K2CdCl4 (C2/m), (100)-oriented surface, 22.9 Å film by LDA → electron affinity χ 2.95 eV
Ba8Au5Ag (I-4), neutral Ba vacancy (next to 1 Ag and 2 Au), 28-atom cell by r2SCAN → D(E) averaged from about 0.4 eV below to about 0.4 eV above EF 0.751 states/eV per atom
GeSi4C2 (Cm) by GFN1-xTB (tight binding) → D(E) averaged from about 0.4 eV below to about 0.4 eV above EF 0.185 states/eV per atom
CdO (Fm-3m) by LDA → D(E) averaged from about 0.4 eV below to about 0.4 eV above EF 0.269 states/eV per atom